First-principles data

Q: What does rev-vdW-DF2//r2SCAN+rVV10 give for the reaction RuCpEt(CO)2 → Ru(C5H5)Et(CO)* + CO* (RuCpEt(CO)2 = dicarbonyl(cyclopentadienyl)(ethyl)ruthenium) at a full inhibitor layer of butanethiol (bound by BuSH → C4H9S* + ½ H2; 5.6 per nm²), less one molecule per cell, on clean TiN(100) (1.78 nm² surface unit cell) (remark: not checked against measurements; the inhibitors move aside, over an unknown barrier; the reference layer relaxed to a lower form)?
A: The E(adsorbed products) − E(separated reactants) is 1.98 eV.

Task: estimate the ωB97M-V//r2SCAN+rVV10 result for the reaction Ru(tmm)(CO)3 → Ru(tmm)(CO)2* + CO (Ru(tmm)(CO)3 = tricarbonyl(trimethylenemethane)ruthenium) at a full inhibitor layer of butanethiol (bound by BuSH → C4H9S* + H*; 0.7 per nm²) on dried a-SiO2 substrate with strained Si exposed at the surface and free OH at 1.4 groups/nm² (1.45 nm² surface unit cell) (remark: not checked against measurements; one patch of a glass that a learned potential made; the slab has a lower form).
Answer: E(adsorbed products) − E(separated reactants) 0.49 eV and reaction energy from the separated reactants to the separated products 0.74 eV

Q: What does r2SCAN+rVV10 give for the reaction O-H* + HfCl4 → O-HfCl3* + HCl at a full inhibitor layer of hexafluoroacetylacetone (enol) (bound by Hhfac + OH* → C5HO2F6* + H2O; 2.5 per nm²), less one molecule per cell, on amorphous HfO2 with 6.7 OH per nm² (1.19 nm² cell) (remark: one patch of a glass that a learned potential made; the reference layer relaxed to a lower form)?
A: The d(H–Cl) of the reacting pair at the TS is 1.30 Å, the d(Hf–O) of the reacting pair at the TS is 1.95 Å, the TS O–H distance (reacting, shortest of 3) is 0.97 Å, the longest reacting O–H distance at the TS (of 3) is 2.22 Å and the d(Hf–Cl) of the reacting pair at the TS is 3.02 Å.

Q: What does r2SCAN+rVV10 give for the reaction C3H7O* + H2 → iPrOH + H* at a full inhibitor layer of isopropanol (bound by iPrOH → C3H7O* + ½ H2; 3.8 per nm²) on pristine Ru(0001) (1.57 nm² surface unit cell) (remark: this method missed its lab check on layers' densities and losses; a lower path may exist)?
A: The transition-state energy relative to the separated reactants is 0.22 eV.